First-principles data

compound & space group & case & method & remark & result \\
\hline
Co$_3$B & Pnma & (100) surface, 7.6 Å slab & DFT (r2SCAN) & - & density of states within about 0.2 eV of the Fermi level 0.767 states/eV per atom; spin polarisation near the Fermi level -50.61 %; largest spin moment on one atom 1.819 μB \\
NiFe$_3$ & Cmmm & - & EAM (force field) & - & volume 11 Å³/atom \\
half-Heusler BiPtLu & - & (110) surface, 9.2 Å slab & DFT (LDA) & - & ionization potential 4.0 eV \\
NiO & Fm-3m & (001) surface, 12.3 Å film & PBEsol+U & doubtful & density of states within about 0.2 eV of the Fermi level 0.819 states/eV per atom \\